PET-OMAD-S (machine-learned potential) gives Zn substituting for Si in La2Ni2GeSi (space group P4mm) (1 in 4) a substitutional energy of 1.1 eV.

PET-OMat-S (machine-learned potential) gives Rh substituting for Ga in zinc-blende GaN (space group F-43m) (1 in 16) a substitutional energy of 4.4 eV.

optB88-vdW gives a Hf$_\text{Y}$ center in YNiAl$_{5}$ (space group P4/mmm, no. 123) (site fraction 1/4) (remark: doubtful: it includes the strain energy of another functional's geometry) a substitutional energy of 0.4 eV.

HSE06 hybrid DFT gives an Au$_\text{Cu}$ center in PtCuZn$_{3}$ (space group C2/c, no. 15) (site fraction 1/6) a substitutional energy of -0.1 eV.

N12 predicts that a Sb$_\text{Ge}$ center (site 4 of 7) in Ge$_{13}$C (space group I$\bar{4}$m2, no. 119) (site fraction 1/26) (remark: doubtful: it includes the strain energy of another functional's geometry) has a substitutional energy of 0.8 eV.

HSE06 hybrid DFT predicts that a Cd$_\text{Hg}$ center in MgHgSi$_{2}$P$_{4}$ (space group I$\bar{4}$, no. 82) (site fraction 1/5) (remark: doubtful: it includes the strain energy of another functional's geometry) has a substitutional energy of -0.5 eV.

r2SCAN+D4 predicts that an Al$_\text{Zn}$ center (site 5 of 6) in Zn$_{8}$SeTe$_{7}$ (space group Pmm2, no. 25) (site fraction 1/16) has a substitutional energy of 1.4 eV.

r2SCAN meta-GGA gives a Sb$_\text{Zr}$ center (6-fold site) in Zr$_{3}$AlC$_{2}$ MAX phase (site fraction 1/18) a substitutional energy of 7.2 eV.